DFT (r2SCAN) gives CuAuZn3 (space group P21/m) an average Cu Bader charge of -0.17 e, an average Au Bader charge of -0.62 e and an average Zn Bader charge of 0.26 e. r²SCAN+rVV10 predicts that the cesium nickel arsenide Cs$_5$NiAs$_2$ (space group No. 63) has an average Cs Bader charge of 0.64 e, an average Ni Bader charge of -0.25 e and an average As Bader charge of -1.48 e. r²SCAN+rVV10 gives the potassium scandium chloride K$_3$ScCl$_6$ (space group No. 148) an average K Bader charge of 0.87 e, an average Sc Bader charge of 2.03 e and an average Cl Bader charge of -0.77 e. r²SCAN+U gives the potassium uranium tantalum oxide K$_2$UTaO$_6$ (space group No. 225) an average K Bader charge of 0.84 e, an average U Bader charge of 2.86 e, an average Ta Bader charge of 3.04 e and an average O Bader charge of -1.26 e. DFT (r2SCAN) predicts that Mg$_6$Au$_2$Al intermetallic (space group No. 71) has an average Mg Bader charge of 1.43 e, an average Au Bader charge of -3.27 e and an average Al Bader charge of -2.02 e. DFT (r2SCAN) gives Al$_3$Cu$_2$NiScY$_2$ (space group No. 38) an average Y Bader charge of 1.58 e, an average Sc Bader charge of 1.54 e, an average Ni Bader charge of -2.80 e, an average Cu Bader charge of -1.73 e and an average Al Bader charge of 0.52 e. DFT (r2SCAN) gives Ca$_3$Au$_4$In$_7$ intermetallic (space group No. 12) an average Ca Bader charge of 1.43 e, an average Au Bader charge of -1.29 e and an average In Bader charge of 0.13 e. DFT (r2SCAN) predicts that the vanadium molybdenum germanide VMo$_2$Ge (space group No. 131) has an average V Bader charge of 0.71 e, an average Mo Bader charge of 0.06 e and an average Ge Bader charge of -0.82 e. DFT (r2SCAN) gives Zr$_2$Cu$_4$Zn$_5$ intermetallic (space group No. 69) an average Zr Bader charge of 1.56 e, an average Cu Bader charge of -0.54 e and an average Zn Bader charge of -0.19 e. r²SCAN+rVV10 gives marshite (CuI) an average Cu Bader charge of 0.37 e and an average I Bader charge of -0.37 e. r²SCAN+rVV10 predicts that the lanthanum bismuth sulfide La$_3$BiS$_6$ (space group No. 36) has an average La Bader charge of 1.94 e, an average Bi Bader charge of 1.29 e and an average S Bader charge of -1.19 e. r²SCAN+U gives triclinic potassium manganese phosphate (space group P-1) an average K Bader charge of 0.88 e, an average Mn Bader charge of 1.54 e, an average P Bader charge of 3.86 e and an average O Bader charge of -1.57 e. DFT (r2SCAN) predicts that BaGaAl (space group Cm) has an average Ba Bader charge of 1.13 e, an average Ga Bader charge of -1.26 e and an average Al Bader charge of 0.13 e. DFT (r2SCAN) predicts that CrRuIrAl intermetallic (space group No. 216) has an average Cr Bader charge of 1.04 e, an average Ru Bader charge of -1.08 e, an average Ir Bader charge of -2.08 e and an average Al Bader charge of 2.13 e. r²SCAN+rVV10 predicts that AgIn2SbTe2 (space group Cmc21) has an average Ag Bader charge of 0.01 e, an average In Bader charge of 0.69 e, an average Sb Bader charge of -0.23 e and an average Te Bader charge of -0.59 e. DFT (r2SCAN) gives SrZn$_2$In$_5$ intermetallic (space group No. 71) an average Sr Bader charge of 1.41 e, an average Zn Bader charge of -0.29 e and an average In Bader charge of -0.17 e. DFT (r2SCAN) gives ZrRuRhAl intermetallic (space group No. 216) an average Zr Bader charge of 1.67 e, an average Ru Bader charge of -1.59 e, an average Rh Bader charge of -1.64 e and an average Al Bader charge of 1.56 e. DFT (r2SCAN) gives NbCuGa$_2$ intermetallic (space group No. 123) an average Nb Bader charge of 0.82 e, an average Cu Bader charge of -0.37 e and an average Ga Bader charge of -0.23 e. r²SCAN+U gives CrCm2SbO7 (space group Imma) an average Cr Bader charge of 1.91 e, a ⟨q$_{Bader}$⟩(Cm) of 2.14 e, an average Sb Bader charge of 3.06 e and an average O Bader charge of -1.32 e. DFT (r2SCAN) predicts that BBiPd$_4$ (space group No. 15) has an average Pd Bader charge of -0.19 e, an average B Bader charge of 0.26 e and an average Bi Bader charge of 0.49 e. DFT (r2SCAN) gives the yttrium scandium iridium silicide Y$_3$Sc$_3$IrSi$_2$ (space group No. 189) an average Y Bader charge of 1.53 e, an average Sc Bader charge of 1.37 e, an average Ir Bader charge of -3.80 e and an average Si Bader charge of -2.46 e. r²SCAN+rVV10 gives MgN$_2$O$_6$ (space group No. 164) an average Mg Bader charge of 1.81 e, an average N Bader charge of 0.97 e and an average O Bader charge of -0.62 e. DFT (r2SCAN) gives CaPd2SnSb (space group P4/nmm) an average Ca Bader charge of 1.45 e, an average Pd Bader charge of -0.78 e, an average Sn Bader charge of 0.24 e and an average Sb Bader charge of -0.14 e. r²SCAN+rVV10 gives Se$_4$Sn$_4$Te (space group No. 87) an average Sn Bader charge of 0.96 e, an average Te Bader charge of -0.58 e and an average Se Bader charge of -0.81 e. DFT (r2SCAN) predicts that At$_4$O$_{12}$Si (space group No. 2) has an average Si Bader charge of 3.33 e, an average At Bader charge of 2.79 e and an average O Bader charge of -1.21 e. DFT (r2SCAN) predicts that YSc2Ag2 (space group Cmcm) has an average Y Bader charge of 1.43 e and an average Ag Bader charge of -1.70 e. DFT (r2SCAN) predicts that Ti4ZnGe7 (space group I-4m2) has an average Ti Bader charge of 1.29 e, an average Zn Bader charge of -0.05 e and an average Ge Bader charge of -0.73 e. DFT (r2SCAN) predicts that the vanadium rhodium iridium germanide V$_2$RhIrGe$_2$ (space group No. 6) has an average V Bader charge of 1.27 e, an average Rh Bader charge of -1.18 e, an average Ir Bader charge of -1.49 e and an average Ge Bader charge of 0.07 e. DFT (r2SCAN) predicts that the iron palladium antimonide FePdSb$_4$ (space group No. 10) has an average Fe Bader charge of 0.01 e, an average Pd Bader charge of -0.50 e and an average Sb Bader charge of 0.12 e. r²SCAN+U predicts that the yttrium plutonium fluoride YPu$_2$F$_{11}$ (space group No. 72) has an average Y Bader charge of 2.46 e, an average Pu Bader charge of 2.84 e and an average F Bader charge of -0.74 e. r²SCAN+rVV10 predicts that Ba$_4$RuCuZn$_2$ intermetallic (space group No. 187) has an average Ba Bader charge of 0.76 e, an average Ru Bader charge of -1.23 e, an average Cu Bader charge of -0.82 e and an average Zn Bader charge of -0.50 e. DFT (r2SCAN) predicts that the terbium copper germanide TbCuGe (space group No. 186) has an average Tb Bader charge of 1.61 e, an average Cu Bader charge of -0.45 e and an average Ge Bader charge of -1.16 e.